Formula	System	Method	Remark	Mean phonon-defect scattering rate from the mass change alone (3 THz) [ns⁻¹]	Mean phonon-defect scattering rate from the mass change alone (4 THz) [ns⁻¹]	Mean phonon-defect scattering rate from the mass change alone (6 THz) [ns⁻¹]	Mean phonon-defect scattering rate from the mass change alone (8 THz) [ns⁻¹]	Mean phonon-defect scattering rate from the mass change alone (12 THz) [ns⁻¹]	Mean phonon-defect scattering rate from the mass change alone (16 THz) [ns⁻¹]
cubic BN	substitutional copper impurity at the boron site, charge state -2, free-carrier scattering neglected, defect concentration 1 × 10²⁰ cm⁻³	PBEsol (partly with r2SCAN force constants) + T-matrix and Boltzmann transport	the same calculation in r2SCAN missed its lab check on dopants that give free carriers; from a small supercell, whose images affect the defect strongly	0.51	2.0	22	260	120	68